DFT results

HSE06 ΔSCF on r²SCAN+rVV10 geometries gives a surface O atom (bonded to 2 Hf; accepting an H bond from O; 0.7 Å below the adsorbate-free surface's top heavy atom) beside reacted O3 (split into HO2 (with H from the slab, on Hf) and H2NO (with NH2 from the slab, with no bond to the surface)) on aminated (001) surface of monoclinic HfO2 with 3.8 bridging NH2 and 3.8 bridging OH groups per nm² (surface concentration Γ = 0.95 nm⁻²) (remark: its lab check passed, but had no case like this; the surface is metastable, as it has a lower form; other products may be lower) a binding energy Eb of the oxygen 1s level with respect to the vacuum level of the surface without adsorbates (calibrated to one measured line) of 533.98 eV and an O 1s chemical shift referenced to the substrate's own O 1s line of -0.72 eV.
PBEsol ΔSCF on r²SCAN+rVV10 geometries gives an O atom (bonded to H and C; donating an H bond to O) of intact adsorbed EtCOOH on hydroxylated anatase TiO2(001) at a terminal OH coverage of 4.7 nm⁻² (surface concentration Γ = 0.78 nm⁻²) (remark: the real surface's full reconstruction is left out) a binding energy Eb of the oxygen 1s level with respect to the vacuum level of the surface without adsorbates (calibrated to one measured line) of 538.43 eV and an O 1s chemical shift referenced to the substrate's own O 1s line of 2.74 eV.
RPBE ΔSCF on r²SCAN+rVV10 geometries gives an O atom (in C5MoO5; bonded to C; one of 5 alike) of reacted Mo(CO)6 (split into C5MoO5 (on O) and CO (on W)) on (110) surface of tungsten with a 2×1 superstructure of oxygen in threefold hollows at half-monolayer coverage (surface concentration Γ = 0.88 nm⁻²) (remark: its lab check passed, but had no case like this; other products may be lower) a BE(O 1s) relative to the Fermi edge with single-line experimental calibration of 532.44 eV.
PBEsol ΔSCF on r²SCAN+rVV10 geometries gives a surface O atom (bonded to Si, and to Si of the adsorbate; 0.3 Å below the adsorbate-free surface's top heavy atom; one of 2 alike) beside the adsorbed product of the step O-H* + O-SiI3* → (O)2SiI2* + HI (earlier: SiI4 binds at O-H and loses I as HI) on amorphous SiO2 with a surface OH density of 4.1 nm⁻² (surface concentration Γ = 0.69 nm⁻²) (remark: its lab check passed, but had no case like this; one small patch, and a learned potential made the glass; the surface is metastable, as it has a lower form; the product may have lower forms) a binding energy Eb of the oxygen 1s level with respect to the vacuum level of the surface without adsorbates (calibrated to one measured line) of 538.24 eV and an O 1s chemical shift referenced to the substrate's own O 1s line of 0.07 eV.
r²SCAN ΔSCF on r²SCAN+rVV10 geometries gives an O atom (bonded to C, and to Cu of the surface) of intact adsorbed HCOOH on bare Cu2O(111) (coverage 0.81 per nm²) (remark: its lab check passed, but had no case like this; another termination may be more stable; the surface is metastable, as it has a lower form; partly dissociated, with a bond stretched by over 18%; includes a rearrangement of the slab) a binding energy Eb of the oxygen 1s level with respect to the vacuum level of the surface without adsorbates (calibrated to one measured line) of 537.80 eV, an O 1s chemical shift referenced to the substrate's own O 1s line of 2.07 eV, an O 1s CLS in the initial-state approximation, relative to the substrate peak of 0.25 eV and an O 1s final-state shift vs. the substrate line of 1.82 eV.
HSE06 ΔSCF on r²SCAN+rVV10 geometries predicts that an O atom (bonded to Mo, and to In of the surface) of intact adsorbed MoO2Cl2 on clean In2O3(111) (bixbyite, space group Ia-3) (surface concentration Γ = 0.56 nm⁻²) (remark: its lab check passed, but had no case like this; at best metastable, as a reacted form is lower; less sure, as electrons probably drifted into a level that the hole pulls down) has a binding energy Eb of the oxygen 1s level with respect to the vacuum level of the surface without adsorbates (calibrated to one measured line) of 536.54 eV and an O 1s chemical shift referenced to the substrate's own O 1s line of 1.63 eV.
HSE06 ΔSCF on r²SCAN+rVV10 geometries gives a surface O atom (bonded to H and Zn, and to B of the adsorbate; donating an H bond to O; 0.6 Å above the adsorbate-free surface's top heavy atom) beside intact adsorbed BF3 on hydroxylated wurtzite ZnO(0001), with 5.6 bridging OH per nm² (coverage 0.92 per nm²) (remark: its lab check passed, but had no case like this; the slab has an unscreened polarization field; the slab's own field lowers the top's lines by roughly 0.2 eV against the substrate's; a bond of the surface opens) a binding energy Eb of the oxygen 1s level with respect to the vacuum level of the surface without adsorbates (calibrated to one measured line) of 534.96 eV and an O 1s chemical shift referenced to the substrate's own O 1s line of 1.85 eV.
HSE06 ΔSCF on r²SCAN+rVV10 geometries predicts that a surface O atom (bonded to H and Al, and to Al of the adsorbate; accepting an H bond from O; level with the adsorbate-free surface's top heavy atom) beside reacted AlMe3 (split into C2H6Al (on Al and O) and CH3 (on Al)) on Al2O3(1-102) (α phase, hydroxylated, terminal OH: 4.1 nm⁻², bridging OH: 4.1 nm⁻²) (surface concentration Γ = 0.82 nm⁻²) (remark: its lab check passed, but had no case like this; other products may be lower) has a binding energy Eb of the oxygen 1s level with respect to the vacuum level of the surface without adsorbates (calibrated to one measured line) of 538.07 eV and an O 1s chemical shift referenced to the substrate's own O 1s line of 2.31 eV.
r²SCAN ΔSCF on r²SCAN+rVV10 geometries predicts that an O atom (in C9H9O3Ru; bonded to C; O-C 1.14 Å) of the adsorbed product of the step Ru(dmbd)(CO)3 → C9H9O3Ru* + H* (Ru(dmbd)(CO)3 dissociates at a C-H bond of one of the diene's methyls; dmbd = 2,3-dimethylbutadiene) on Pt(111), with a quarter layer of O in fcc hollows (2×2) (coverage 0.94 per nm²) (remark: its lab check passed, but had no case like this; the program warned about the relaxation's electronic state; the product may have lower forms) has a BE(O 1s) relative to the Fermi edge with single-line experimental calibration of 532.65 eV.
HSE06 ΔSCF on r²SCAN+rVV10 geometries gives a surface O atom (bonded to H and Ga, and to Al of the adsorbate; 0.1 Å below the adsorbate-free surface's top heavy atom; one of 2 alike) beside the adsorbed product of the step O-H* + AlCl3 → O-AlCl2* + HCl on hydroxylated (010) surface of β-Ga2O3 with OH densities of 5.8 nm⁻² (terminal) and 5.8 nm⁻² (bridging) (surface concentration Γ = 0.73 nm⁻²) (remark: its lab check passed, but had no case like this; the product may have lower forms) a binding energy Eb of the oxygen 1s level with respect to the vacuum level of the surface without adsorbates (calibrated to one measured line) of 537.62 eV and an O 1s chemical shift referenced to the substrate's own O 1s line of 1.86 eV.
PBEsol ΔSCF on r²SCAN+rVV10 geometries predicts that an O atom (bonded to H, and to 4 Cu of the surface) of intact adsorbed OH on clean (100) surface of copper (surface concentration Γ = 0.99 nm⁻²) has a BE(O 1s) relative to the Fermi edge with single-line experimental calibration of 531.51 eV.
HSE06 ΔSCF on r²SCAN+rVV10 geometries gives an O atom (in C7H12HfNO; bonded to H and Hf, and to La of the surface; accepting an H bond from O) of the adsorbed product of the step O-Hf(C5H5)(NMe2)2* + H2O → O-Hf(C5H5)(NMe2)(OH)* + HNMe2 (earlier: HfCp(NMe2)3 binds at O-H and loses NMe2 as HNMe2) on hydroxyl-terminated hexagonal La2O3(0001) with a surface OH density of 10.0 nm⁻² (surface concentration Γ = 0.83 nm⁻²) (remark: its lab check passed, but had no case like this; one of several forms of this termination; the surface is metastable, as it has a lower form; the product may have lower forms; a little less sure, as it converged slowly) a binding energy Eb of the oxygen 1s level with respect to the vacuum level of the surface without adsorbates (calibrated to one measured line) of 534.99 eV.